Simulation summary

Task: estimate the GGA-PBE result for BaPbTi2O6 (Pmm2).
Answer: lattice parameter along the a axis 3.908 angstrom, b 7.801 angstrom, unit-cell edge length c 4.599 angstrom, density ρ 6.352 g/cc, average nearest-neighbor distance 2.025 angstrom and mean separation ⟨d⟩ between titanium and its 5 closest neighbors 1.950 angstrom

Q: What does r2SCAN meta-GGA give for Sb_Sn in SrSnP (P4/nmm) (with 12.5% antimony)?
A: The lattice parameter along the a axis is 4.388 angstrom, the unit-cell edge length c is 8.959 angstrom, the mean separation between the doped site and its nearest neighbour (NN) is 2.458 angstrom and the change in cell volume per atom is 0.066 %.

Task: estimate the GGA-PBE result for Pt_Cu in RuCuAl4 (P4/mmm) (with 12.5% platinum).
Answer: lattice parameter along the a axis 4.306 angstrom, unit-cell edge length c 5.468 angstrom, mean dopant-site bond length (CN = 10) 2.629 angstrom and change in cell volume per atom 0.348 %

Task: estimate the r2SCAN meta-GGA result for Li substituting for Cu (site 5 of 6) in Cu15Al4 (P4/mmm) (6.67% Li).
Answer: lattice parameter along the a axis 3.616 angstrom, unit-cell edge length c 17.98 angstrom, mean dopant-site bond length (CN = 12) 2.599 angstrom and change in cell volume per atom 0.567 %